Computed values

We ran ωB97M-V//ωB97X-D3(BJ) on gaseous Al(SH)2 (name: bis(sulfanyl)aluminium) and found that its aluminum 3s content of the orbital vacated by vertical electron removal is 38 %, its sulfur 3p content of the orbital vacated by vertical electron removal is 28 %, its aluminum 3p content of the orbital vacated by vertical electron removal is 27 %, its share of the vertical-ionization hole orbital not accounted for by the isolated atoms' occupied shells is 7 % and its r.m.s. radius of the orbital that loses an electron on vertical ionisation is 2.0 angstrom. When Zn at the Al position (Zn_{Al}) in aluminum nitride (direction-averaged, q = -1, n_def = 1e20 cm⁻³, carrier-phonon scattering not included) is calculated with PBEsol (partly with r2SCAN force constants) + T-matrix and Boltzmann transport (remark: the same calculation in r2SCAN missed its lab check on dopants that give free carriers; the defect's scattering is probably a little low), the LTC at room temperature with a 20 nm boundary MFP is 28.2 W m⁻¹ K⁻¹, the LTC at room temperature with a 100 nm boundary MFP is 58.3 W m⁻¹ K⁻¹ and the LTC at room temperature with a 1000 nm boundary MFP is 96.8 W m⁻¹ K⁻¹. When a Zn atom (bonded to 4 O; to 5 O without the defect; 2.39 Å from the defect) at an O vacancy holding one H (charge -1; as H on metal; the missing O was bonded to 2 In and 2 Zn; nearest metals Zn at 1.8 Å, In at 2.0 Å, In at 2.3 Å, Zn at 2.4 Å and Zn at 3.3 Å) in amorphous In-Zn-O with In:Zn = 1:3 is calculated with HSE06 on r2SCAN geometries (remark: such values missed their lab check; a learned potential made the glass; it may ionize in a larger cell; metals trap two of the electrons, and in HSE06 such forms are almost never as stable as charge +1), the ⁶⁷Zn C_Q is -26.4 MHz. We ran r2SCAN+rVV10 on Pd2/Co(0001) (lowest-energy geometry found, no chemical reaction with the support) (remark: this method missed its lab check; this method wrongly makes the bulk metal magnetic) and found that its formation energy per metal atom (reference: bulk metal) is 0.39 eV. We ran B3LYP-D4/C-PCM on the first intermediate in the aqueous cleavage of the Si-O bond of SiF3-OSi(OH)3 (a cluster model of SiO2) by HF with acetic acid (3 further explicit waters, etchant at 1 mol/L, its parts already together, associative path; at this point: adduct) and found that its Si–O(leaving group) distance is 1.641 angstrom. We ran r2SCAN-D4//ωB97X-D3(BJ) on the gas-phase dissociative electron attachment e⁻ + SiCl3(NEtMe) → SiCl2(NEtMe) + Cl⁻ (remark: not checked against measurements) and found that its thermodynamic threshold (T = 0 K) is 1.01 eV. When N2 adsorbed on Ir(111) already carrying 13.6 F adatoms per square nanometre (periodic surface cell of 1.03 square nanometres) is calculated with RPBE//rev-vdW-DF2 (remark: the same calculation in rev-vdW-DF2 missed its lab check on clean surfaces), the ΔE_ads (negative for stable adsorption) is -0.29 eV and the ΔΔE_ads vs. clean surface (positive = weaker binding) is -0.11 eV. When an isolated pair of neutral Co and Tl atoms (lowest electronic state found, relative to the separate atoms) is calculated with scalar-relativistic ωB97M-V (remark: not checked against measurements; lacks spin-orbit coupling, which matters here), the pair potential V(r) at r = 1.6 Å is 13.94 eV, the pair potential V(r) at r = 1.8 Å is 5.250 eV, the pair potential V(r) at r = 2 Å is 1.339 eV, the pair potential V(r) at r = 2.2 Å is -0.384 eV and the pair potential V(r) at r = 2.4 Å is -1.071 eV. When one NO molecule in low-k organosilicate glass (SiCOH) with a 1:3 CH3:Si ratio (Si30C10O55H30 supercell) (lowest-energy interstitial site of one cell, centre 2.81 Å from the nearest pristine host atom, shortest contact with the host O···H 2.53 Å) is calculated with PBE0-D3(BJ) on r2SCAN+rVV10 geometries (remark: not checked against measurements; the glass is a bond-switching model; the search can miss sites where the gas takes an electron or reacts), the ΔE_sol (free gas → dissolved state, negative if exothermic) is -0.23 eV. When an O atom (bonded to 2 In and 1 Ga; 3.40 Å from the defect) at an O vacancy (charge 0; the missing O was bonded to 3 In; nearest metals In at 1.7 Å, In at 1.9 Å, In at 2.0 Å, Zn at 3.1 Å and Zn at 3.4 Å) in low-density a-InGaZnO4 model with ρ = 4.75 g·cm⁻³ is calculated with HSE06 on r2SCAN geometries (remark: such values missed their lab check; a learned potential made the glass), the C_Q(¹⁷O) is 3.60 MHz. We ran harmonic transition-state theory on rev-vdW-DF2 on the reaction N2H4* → NH2NH* + H* on Ru(0001) precovered with 1.9 acac per nm² (1.59 nm² cell, acac: acetylacetonate) (remark: this method missed its lab check on clean surfaces' barriers; the barrier may be far too high, as the path may not begin at the reactant's lowest pose) and found that its log10(k_f/s⁻¹) at 200 °C is 0.9, its log10(k_f/s⁻¹) at 300 °C is 3.2, its log10(k_f/s⁻¹) at 400 °C is 4.8 and its log10 of the reverse reaction rate per site in s⁻¹ at unit coverages and 300 °C is 1.9. When the (111) surface of ZrSi2 (Cmcm) (outer planes as cut: Si2/Si/Zr/Zr at depths of 0.0/0.8/0.9/1.7 Å, axes: 3.7 × 14.8 × 3.7 Å) is calculated with RPBE//rev-vdW-DF2 (remark: not checked against measurements), the γ_surf (at mid-range chemical potentials) is 1.4 J/m^2. When a C substitutional next to a Zn substitutional (C_{Si}–Zn_{Si}) in silicon (charge -1, Cs but nearly C3v symmetry, local vibrational mode: the 3rd highest of 3) is calculated with r²SCAN, the harmonic wavenumber is 529 cm-1 and the harmonic wavenumber for a supercell of 64 lattice sites with single-k-point sampling is 535 cm-1. We ran r2SCAN+rVV10 on an unsupported (110) nanosheet comprising 8 cationic layers of orthorhombic Pca21-Hf0.5Zr0.5O2 (both faces modified, each with 3 × (2 F replacing one O) per 37 Å² cell, Hf and Zr occupying alternate planes, polar along c) (remark: not checked against measurements; it may have no barrier to the lower form; only metastable; the k-mesh can miss a band edge) and found that its mean IE of the two faces is 9.82 eV, its electron affinity χ (two-surface average) is 5.14 eV and its computed E_g (counting any surface states) is 4.7 eV. We ran r²SCAN on an O atom (bonded to 2 In and 2 Zn; 3.37 Å from the defect) at an O vacancy (charge +2; the missing O was bonded to 2 In and 1 Zn; nearest metals In at 2.0 Å, In at 2.1 Å, Zn at 2.8 Å, Zn at 3.3 Å and Zn at 3.5 Å) in amorphous In-Zn oxide (In:Zn = 1:1) (remark: such values missed their lab check; a learned potential made the glass; the sign means little, as η is near 1) and found that its C_Q(¹⁷O) is 2.60 MHz and its η (EFG) is 0.96. We ran transition-state theory on rev-vdW-DF2//r2SCAN+rVV10 on the reaction WF6 → WF5* + F* on bare (110) face of molybdenum (at a gas pressure of 10 Pa, in a 1.12 nm² simulation cell) (remark: this method missed its lab check on sticking probabilities; a higher saddle may lie on the way; a lower path may exist) and found that its log10 of the back-reaction rate constant in s⁻¹ at 250 °C is 4.4. When NH2 adlayer on the Pt(111) surface (periodic surface cell of 1.29 square nanometres) is calculated with rev-vdW-DF2 (remark: the surface itself rearranges; at best metastable in rev-vdW-DF2), the work function for an areal density of 14.0 adsorbates per nm² is 4.06 eV and the adsorbate Bader charge, averaged over the adlayer, at 14.0 adsorbates/nm² is -0.23 e. We ran ωB97X-D3(BJ) on the transition state of the gas-phase ligand exchange TiF4 + SiH3N(CH3)2 → Ti(N(CH3)2)F3 + SiH3F (on the singlet surface) and found that its Ti···F separation in the bond undergoing cleavage is 2.09 angstrom, its Mayer bond order for the Ti-F bond being cleaved is 0.34, its Si···N separation in the bond undergoing cleavage is 2.03 angstrom, its Mayer bond order for the Si-N bond being cleaved is 0.56, its Ti-N distance (forming bond) is 2.00 angstrom and its Ti–N Mayer bond order (forming bond) is 0.74. We ran HISS on chlorine interstitial (Cl_i) in amorphous Ga-Zn oxide with Ga:Zn = 2:1 (E_F = E_CBM, with respect to ½Cl2, site geometry at charge -1: chloride ion, d(Cl–Ga) = 2.29 and 2.60 Å) (remark: a learned potential made the glass; not checked against measurements; one site in one model) and found that its E^f (q = -1) is -1.59 eV. When Al at the Si position next to interstitial H (Al_{Si}–H_{i}) in disilicon dinitride oxide (Cmc2_1, orthorhombic) (charge +1, spin 1/2, about C1 symmetry, nucleus: O with 2 Si at 1.60 to 1.64 Å, 2.64 Å from the atom with the most spin) is calculated with HSE, the smallest-magnitude principal value of the ¹⁷O hyperfine tensor is -5.61 MHz, the intermediate-magnitude principal value of the ¹⁷O hyperfine tensor is -5.63 MHz, the largest-magnitude principal value of the ¹⁷O hyperfine tensor is -22.3 MHz and the core-polarisation term of the isotropic ¹⁷O HFCC is 4.28 MHz. When the reaction Al-O + H2O → Al-OH + H-O of one molecule with one Al-O bond in non-crystalline Al3O3N (one typical 1.72 Å Al–O bond, bonded neighbours: 3 O and 1 N for the target Al, 3 Al for the outgoing O, whose back-bonds lie at 109° and 144° to the bond) is calculated with r2SCAN+rVV10 (remark: a learned potential made the glass; other bonds change too; rough, as the saddle's unstable mode wasn't resolved; the attacked bond doesn't fully break; includes a lasting rearrangement of the glass), the ΔE_ZPE at the TS (vs. free gas + empty glass) is 0.07 eV. We ran TASK on r2SCAN+rVV10 geometries on 2H-WS2 (P63/mmc) substitutionally doped with niobium to 3.7×10²⁰ cm⁻³ (2% of the tungsten sites) (bulk layered structure, periodically repeated neutral impurities, r2SCAN+rVV10 lattice of the pure host, spin-orbit coupling not included) (remark: not checked against measurements) and found that its rms hole–defect scattering matrix element of the dopant multiplied by supercell volume Ω, for q = 0.46 Å⁻¹ at 0.34 eV from the valence band maximum is 120 eV Å³. We ran r²SCAN on a Ga dangling bond (backed by three N) near the interface of Al2SiO5 on GaN(0001) (0.8 Å into the GaN from interface 1, the Ga face, (0001), of GaN against Al2SiO5) (remark: one site in one model; the same calculation in HSE06 failed its lab check on Si and SiC) and found that its energy of the +1/0 transition level relative to the valence-band edge of GaN is 2.23 eV. We ran r2SCAN+rVV10 + transition-state theory with a kT/h prefactor on an N vacancy near the interface of h-BN on monolayer MoS2 (1.8 Å into the h-BN from interface 1, total charge +1, reaction: the N vacancy + H2 → 2 H on its cations) (remark: one path at one site in one model; may include a change elsewhere in the stack; not checked against measurements) and found that its log10(k_f/s⁻¹) with zero-point energy correction at 125 °C is 10.5, its log10(k_f/s⁻¹) with zero-point energy correction at 400 °C is 11.7, its log10 of the ZPE-corrected reverse rate constant in s⁻¹ at 125 °C is -11.8 and its log10 of the ZPE-corrected reverse rate constant in s⁻¹ at 400 °C is -1.5.